1. YCo5Ga7 (space group Imm2, orthorhombic): r2SCAN+SOC orbital moments (spins along b, Y) -0.010 μB, orbital moments (spins along c, Y) -0.006 μB
2. TaNiIr (space group Cmcm, orthorhombic), 193Ir nuclear gamma resonance (NGR) spectrum: DFT (r2SCAN) quadrupole splitting (Ir) -1.88 mm/s, field gradient Vzz (Ir) -10.8 ×10²¹ V/m², field gradient's asymmetry (Ir) 0.91
3. tetragonal scheelite lutetium niobate, O_i: r2SCAN with HSE06 band edges zero phonon line (hole capture at charge -1) 2.70 eV
4. Y2ScZn (space group P4mm, tetragonal): DFT (r2SCAN) field gradient Vzz (Sc) 0.76 ×10²¹ V/m², field gradient's asymmetry (Sc) 0.44, quadrupole coupling size (Sc) 4.03 MHz, highest NQR line (Sc) 0.847 MHz, field gradient Vzz (Zn) -0.76 ×10²¹ V/m², field gradient's asymmetry (Zn) 0.33
5. sodium phosphite (space group P21/c, monoclinic), at T = 300 K: DFT (r2SCAN) four phonon percent of heat carrying phonons scattering 16, tunnelling percent of conductivity 21
6. V5Sb4 (space group I4/m, tetragonal): DFT (r2SCAN) spin wave stiffness 997 meV Å², exchange stiffness 12 pJ/m
7. Fe6NiGa2 (space group Immm): r2SCAN+SOC magnetic anisotropy constant 0.036 MJ/m³, magnetic anisotropy energy 0.0035 meV per magnetic atom
8. IrCuAu (space group P4/nmm, tetragonal), 197Au nuclear gamma resonance (NGR) spectrum: DFT (r2SCAN) quadrupole splitting (Au) 0.87 mm/s, field gradient Vzz (Au) 8.23 ×10²¹ V/m², field gradient's asymmetry (Au) 0.00